Calculated properties

Formula, Space group, System, Functional, Remark, Result
Ruddlesden-Popper Sr2HfO4, I4/mmm, "Dy on Sr's site, in the growth that favours it most", r2SCAN with HSE06 band edges, "The perfect crystal gains by a distortion that a defect or a carrier set off in another calculation, so it is probably unstable at 0 K, and these numbers are for the undistorted form", formation energy with Fermi level at valence band top (charge +1) -3.32 eV
Nb2PdSe2S4, C2/m, -, r2SCAN+rVV10, -, calculated layer band gap 0.00 eV
α-PbO2-type germanium dioxide, "Pbcn, no. 60", O-site F (F_O), r2SCAN with HSE06 band edges, -, transition level above valence band (+1/0) 3.96 eV; transition level below conduction band (+1/0) 0.02 eV
ordered Mg0.75Zn0.25O (201), "Cmmm, no. 65", "top layer Mg3ZnO4, then Mg3ZnO4", DFT-r2SCAN, -, filled surface states above valence top 0.26 eV; empty surface states below conduction bottom 0.57 eV; tensile surface stress averaged over directions 3.7 N/m
CoLaSi (001), "P4/nmm, no. 129", "top layer La, then Si", r2SCAN+rVV10, -, surface energy 0.54 J/m²
Co2Se, "Cmcm, no. 63", -, r2SCAN+rVV10, -, magnetisation 0.79 T; spin polarisation at Fermi level -31 %
NiMn2O6, P-31m, "(0001) surface, ending in Ni over 3 O and, on the other side, ending in 3 O over 2 Mn", DFT-r2SCAN, -, mean surface energy 1.06 J/m²; mean tensile surface stress averaged over directions -1.1 N/m
ZrF4 (zirconium tetrafluoride), "P21/c, no. 14", Cu at an interstitial site (Cu_i), r2SCAN with HSE06 band edges, further charges may be stable, transition level above valence band (+3/+2) 0.78 eV; transition level below conduction band (+3/+2) 7.06 eV; transition level above valence band (+2/+1) 4.22 eV; transition level below conduction band (+2/+1) 3.62 eV; transition level above valence band (+1/0) 6.47 eV; transition level below conduction band (+1/0) 1.37 eV
Sc5Zn4Zr (100), "P4/mmm, no. 123", "top layer ZrZn4, then 5 Sc", DFT-r2SCAN, -, work function 3.94 eV
Ba2Cu3NdO6, "P4/mmm, no. 123", "neutral O-site vacancy (V_O), under O-rich conditions, 4i site with fractional coordinates 0, 0.5, 0.13", DFT-r2SCAN, -, unrelaxed formation energy 3.37 eV; change of net moment without 4f moments 0.0 μB
Co2FeGa0.75Si0.25, "Fm-3m, no. 225", statistically disordered mixed crystal, DFT-r2SCAN, -, mean sizes of spin moments in atomic spheres (Co) 1.34 μB; mean sizes of spin moments in atomic spheres (Fe) 2.98 μB; mean sizes of spin moments in atomic spheres (Ga) 0.06 μB
usovite (Al2Ba2CaF14Mg), -, "(310) slab, top layer half a layer of F, then 3 F, half a layer of F and 2 F", DFT-r2SCAN, -, filled surface states above valence top 0.67 eV; empty surface states below conduction bottom 0.28 eV; tensile surface stress averaged over directions 1.2 N/m
RhSn2, Cmce, "(001) surface, ending in Sn over 2 Rh", DFT-r2SCAN, -, work function 4.29 eV
AgCd2GaS4, "I-42m, no. 121", "Cd antisite on the Ga site (Cd_Ga), defect formation energy minimized over growth conditions", r2SCAN with HSE06 band edges, -, formation energy with Fermi level at valence band top (charge +1) 1.72 eV; formation energy with Fermi level at valence band top (charge 0) 1.56 eV; formation energy with Fermi level at valence band top (charge -1) 1.74 eV
AgGaO4Zn2, "I-42m, no. 121", "O-site N (N_O), host decomposition products as atomic reservoirs", r2SCAN with HSE06 band edges, further charges may be stable, formation energy with Fermi level in mid gap 4.41 eV
Sr3GaRhO6, R-3c, "(11-20) surface, ending in 2 Sr over 2 O", DFT-r2SCAN, -, outer atoms move out from slab middle (Sr) -0.21 Å
BaHf4S8 (10-11), "R-3m, no. 166", "top layer 2 S, then 2 Hf and, on the other side, top layer 2 S, then BaHf2", r2SCAN+rVV10, -, mean surface energy 0.79 J/m²; mean tensile surface stress averaged over directions 1.0 N/m
V2AlC (vanadium aluminum carbide), "R3m, no. 160", "(01-12) slab, top layer Al, then V and, on the other side, top layer V, then C, V and Al", DFT-r2SCAN, -, mean surface energy 2.33 J/m²; mean tensile surface stress averaged over directions 0.9 N/m
Cu2S2SeSi (100), "Imm2, no. 44", "top layer Cu2S2SeSi, then Cu2S2SeSi", DFT-r2SCAN, -, outer atoms move out from slab middle (Se) 0.01 Å; outer atoms move out from slab middle (S) 0.31 Å; outer atoms move out from slab middle (Si) -0.64 Å; outer atoms move out from slab middle (Cu) -0.63 Å
Sr3Hf2O7, Ccce, "(001) surface, ending in 2 O over Sr3Hf2O3", DFT-r2SCAN, -, filled surface states above valence top 0.25 eV; empty surface states below conduction bottom 0.43 eV; tensile surface stress averaged over directions 0.6 N/m
O4Y2Zn, "C2/m, no. 12", "O self-interstitial (O_i), defect formation energy minimized over growth conditions", r2SCAN with HSE06 band edges, -, formation energy with Fermi level in mid gap -0.25 eV
As2MgO8Zn2, "P21/c, no. 14", "Zn-site Al (Al_Zn), defect formation energy minimized over growth conditions", r2SCAN with HSE06 band edges, -, formation energy with Fermi level at valence band top (charge +1) -2.45 eV; formation energy with Fermi level at valence band top (charge -1) 6.18 eV
Cs4O4Pb (101), "P21/c, no. 14", "top layer 2 O, then O", r2SCAN+rVV10, -, empty surface states below conduction bottom 0.14 eV; tensile surface stress averaged over directions -0.4 N/m
Sr3CaGe2, Ibam, "(121) surface, ending in Sr over Sr and SrCa, from the bulk band edges", DFT-r2SCAN, -, ionization potential 2.39 eV